First-principles data

DD-RSH-CAM predicts that Ti on Mg's site in MgO (Fm-3m) has a nearest-neighbour Ti–O distance, charge state -1 of 2.25 angstrom and a Δr(Ti) from the lattice site, q = -1 of 0.00 angstrom.

DD-RSH-CAM predicts that Ti at the Hf position in hafnon (HfSiO₄) (remark: this charge state isn't settled) has a nearest-neighbour Ti–O distance, charge state -2 of 2.13 angstrom and a Δr(Ti) from the lattice site, q = -2 of 0.15 angstrom.